DFT results

formula  symmetry  method  result
InCuAg  P-6m2  LDA (VWN)  density of states within about 0.4 eV of the Fermi level 0.250 states/eV per atom
TaNbRu3  I4mm  GGA-PBEsol  density of states within about 0.4 eV of the Fermi level 0.735 states/eV per atom; energy relative to the Cmcm order -0.856 meV/atom